Q: What does HSE06 (partly with r²SCAN force constants) + T-matrix and Boltzmann transport give for W_Si in 3C-silicon carbide (charge +2, no free-carrier scattering, 1e20 defects/cm³) (remark: the same calculation in r2SCAN missed its lab check on dopants that give free carriers; the defect's scattering is probably a little low; from a small supercell, whose images affect the defect strongly)?
A: The κL (300 K, boundary MFP 20 nm) is 29.3 W/(m K), the κL (300 K, boundary MFP 100 nm) is 59.8 W/(m K) and the κL (300 K, boundary MFP 1000 nm) is 87.3 W/(m K).